Calculations on Cd2HgZnS4 (P3m1) with DFT-PBE yield a hole mass (harmonic mean over directions) of 0.276 m_e.

Calculations on MoCr2Si6 (C222) (biaxial ε∥ = -0.5%, (001) plane) with DFT-PBE (remark: doubtful: the gap is so narrow that the bands may be inverted) yield a hole mass (harmonic mean over directions) of 0.740 m_e.

With DFT-r2SCAN, we obtain for AgSbTi2O6 (R3) a hole mass (harmonic mean over directions) of 1.538 m_e.

Calculations on HfSi2O6 (C222) (under uniaxial strain of +2% in the [010] direction) with DFT-PBE (remark: doubtful) yield a hole mass (harmonic mean over directions) of 2.023 m_e.

Calculations on Ga2AlAs3 (Imm2) ((001) plane strained biaxially by +2%, remaining dimensions unchanged) with revPBE yield a hole mass (harmonic mean over directions) of 0.114 m_e.

With DFT-PBE, we obtain for TaNb2VO10 (Pm) a hole mass (harmonic mean over directions) of 2.435 m_e.

Calculations on RbLiS2 (P3m1) with DFT-PBEsol (remark: doubtful) yield a hole mass (harmonic mean over directions) of 1.410 m_e.

Calculations on YGa2Al3N6 (P3m1) with DFT (LDA) yield a hole mass (harmonic mean over directions) of 0.898 m_e.

With GFN1-xTB (tight binding), we obtain for W3MoSe8 (Imm2) (-3% uniaxial strain along [001]) a hole mass (harmonic mean over directions) of 1.267 m_e.

Calculations on PbMg3S4 (R3m) (at 4 GPa) with DFT-r2SCAN (remark: doubtful) yield a hole mass (harmonic mean over directions) of 2.049 m_e.

Calculations on CsBiF4 (R-3m) (under an applied pressure of 3 GPa) with DFT-r2SCAN yield a hole mass (harmonic mean over directions) of 1.780 m_e.

With WC, we obtain for ScGa2AlO6 (R3) (remark: doubtful) a hole mass (harmonic mean over directions) of 2.313 m_e.

With revPBE, we obtain for tetragonal perovskite BaTiO3 (remark: doubtful) a hole mass (harmonic mean over directions) of 1.180 m_e.

Calculations on TiCoBi (F-43m) with DFT-r2SCAN yield a hole mass (harmonic mean over directions) of 0.621 m_e.

Calculations on Ge2ZrO6 (Immm) with mBJ yield a hole mass (harmonic mean over directions) of 1.621 m_e.

With DFT-PBEsol, we obtain for LaYAl2O6 (I-42m) (-3.6% strain along the [100] axis, no transverse cell relaxation) a hole mass (harmonic mean over directions) of 0.954 m_e, an energy relative to the unstrained cell of 17.04 meV/atom and a uniaxial stress, positive in tension of -15.02 GPa.